compound & symmetry & case & method & remark & magnetization M [μB/atom] & observed \\
\hline
Fe2CoPd & P4/mmm & - & r2SCAN & - & 2.03 & - \\
bcc iron & - & - & PBE & - & 2.18 & saturation moment per atom 2.2 μB (bcc, 0 K) \\
IrCoNiAl$_{3}$ & P4mm & - & LDA (VWN) & - & 0.03 & - \\
Mn2SSe & P3m1 & +1.6% biaxial strain in the (10-10) plane & TPSS & not the ground state & 2.50 & - \\
RuV$_{3}$O$_{8}$ & Cmmm & - & PBE & doubtful & 0.08 & - \\
LiCrSiO$_{4}$ & Pnma & - & r2SCAN & - & 0.43 & - \\
VSe2 & P-3m1 & on the lattice of HfSe2 & r2SCAN & - & 0.36 & - \\
CuFeSeTe & Pmm2 & +1.6% biaxial strain in the (001) plane & LDA & - & 0.00 & - \\